Calculated properties

tetragonal SiTi2 in I4/mcm; DFT (r2SCAN); second-largest principal plasma energy ħω_p as a fraction of the largest 0.64; solar-weighted absorptance of a planar surface 44 %; visible light transmittance of a film 10 nm thick 24 %; localized surface plasmon resonance quality factor −ε1/ε2 at 633 nm 0.00; reflectance at 633 nm 54 %; polarization contrast in reflectance at 633 nm 3 points
orthorhombic GaPr in Cmcm; DFT (r2SCAN); second-largest principal plasma energy ħω_p as a fraction of the largest 0.79; solar-weighted absorptance of a planar surface 51 %; visible light transmittance of a film 10 nm thick 32.7 %; localized surface plasmon resonance quality factor −ε1/ε2 at 555 nm 0.00; reflectance at 555 nm 43 %; polarization contrast in reflectance at 555 nm 8 points
orthorhombic AlCTa3 in Cmcm; DFT (r2SCAN); second-largest principal plasma energy ħω_p as a fraction of the largest 0.98; solar-weighted absorptance of a planar surface 45 %; visible light transmittance of a film 200 nm thick 0.00 %; localized surface plasmon resonance quality factor −ε1/ε2 at 555 nm 0.00; reflectance at 555 nm 52 %; polarization contrast in reflectance at 555 nm 3 points
tetragonal Ga2TiZn in P4/mmm; DFT (r2SCAN); second-largest principal plasma energy ħω_p as a fraction of the largest 0.94; solar-weighted absorptance of a planar surface 47 %; visible light transmittance of a film 10 nm thick 17 %; localized surface plasmon resonance quality factor −ε1/ε2 at 633 nm 0.00; reflectance at 633 nm 50 %; polarization contrast in reflectance at 633 nm 3 points
gamma-CMo in P-6m2; r2SCAN+rVV10; second-largest principal plasma energy ħω_p as a fraction of the largest 1; solar-weighted absorptance of a planar surface 52 %; visible light transmittance of a film 10 nm thick 20 %; localized surface plasmon resonance quality factor −ε1/ε2 at 633 nm 0.00; reflectance at 633 nm 47 %; polarization contrast in reflectance at 633 nm 7 points
orthorhombic Pd2Te in Pnma; DFT (r2SCAN); second-largest principal plasma energy ħω_p as a fraction of the largest 0.82; solar-weighted absorptance of a planar surface 41 %; visible light transmittance of a film 10 nm thick 35 %; localized surface plasmon resonance quality factor −ε1/ε2 at 633 nm 0.36; reflectance at 633 nm 56 %; polarization contrast in reflectance at 633 nm 6 points
tetragonal PuSb in P4/mmm; DFT (r2SCAN); second-largest principal plasma energy ħω_p as a fraction of the largest 0.37; solar-weighted absorptance of a planar surface 52 %; visible light transmittance of a film 10 nm thick 28 %; localized surface plasmon resonance quality factor −ε1/ε2 at 300 nm 0.02; reflectance at 300 nm 50 %; polarization contrast in reflectance at 300 nm 13 points
orthorhombic HfTe5 in Cmcm; r2SCAN+rVV10 (remark: only rough, in a semimetal); second-largest principal plasma energy ħω_p as a fraction of the largest 0.96
tetragonal OsPa2 in I4/mcm; r2SCAN+rVV10; second-largest principal plasma energy ħω_p as a fraction of the largest 0.90; solar-weighted absorptance of a planar surface 31 %; localized surface plasmon resonance quality factor −ε1/ε2 at 800 nm 0.55; reflectance at 800 nm 72 %; polarization contrast in reflectance at 800 nm 8 points
Y3BCl3 in I4132; DFT (r2SCAN); second-largest principal plasma energy ħω_p as a fraction of the largest 1; solar-weighted absorptance of a planar surface 71 %; visible light transmittance of a film 10 nm thick 67 %; localized surface plasmon resonance quality factor −ε1/ε2 at 633 nm 0.00; reflectance at 633 nm 20 %; polarization contrast in reflectance at 633 nm 0 points
Nb2Se in C2/m; r2SCAN+rVV10; second-largest principal plasma energy ħω_p as a fraction of the largest 0.89; solar-weighted absorptance of a planar surface 43 %; visible light transmittance of a film 10 nm thick 22 %; localized surface plasmon resonance quality factor −ε1/ε2 at 633 nm 0.00; reflectance at 633 nm 53 %; polarization contrast in reflectance at 633 nm 4 points
monoclinic Au5Ba5Pd2 in C2/m; DFT (r2SCAN); second-largest principal plasma energy ħω_p as a fraction of the largest 0.91; solar-weighted absorptance of a planar surface 52 %; visible light transmittance of a film 10 nm thick 45 %; localized surface plasmon resonance quality factor −ε1/ε2 at 633 nm 0.08; reflectance at 633 nm 43 %; polarization contrast in reflectance at 633 nm 21 points
La10Si8O3 in P6/mmm; DFT (r2SCAN); second-largest principal plasma energy ħω_p as a fraction of the largest 0.75; solar-weighted absorptance of a planar surface 54 %; visible light transmittance of a film 200 nm thick 0.00 %; localized surface plasmon resonance quality factor −ε1/ε2 at 555 nm 0.00; reflectance at 555 nm 44 %; polarization contrast in reflectance at 555 nm 8 points
orthorhombic BaGe2Pd in Pmmn; DFT (r2SCAN); second-largest principal plasma energy ħω_p as a fraction of the largest 0.89; solar-weighted absorptance of a planar surface 53 %; visible light transmittance of a film 10 nm thick 37 %; localized surface plasmon resonance quality factor −ε1/ε2 at 633 nm 0.00; reflectance at 633 nm 42 %; polarization contrast in reflectance at 633 nm 7 points
monoclinic C3Ti5V in C2/m; DFT (r2SCAN); second-largest principal plasma energy ħω_p as a fraction of the largest 0.85; solar-weighted absorptance of a planar surface 47 %; visible light transmittance of a film 10 nm thick 29 %; localized surface plasmon resonance quality factor −ε1/ε2 at 633 nm 0.00; reflectance at 633 nm 50 %; polarization contrast in reflectance at 633 nm 7 points
GaNb3N4 in Pm-3m; DFT (r2SCAN); second-largest principal plasma energy ħω_p as a fraction of the largest 1; solar-weighted absorptance of a planar surface 16 %; visible light transmittance of a film 10 nm thick 44 %; localized surface plasmon resonance quality factor −ε1/ε2 at 800 nm 2.80; reflectance at 800 nm 90 %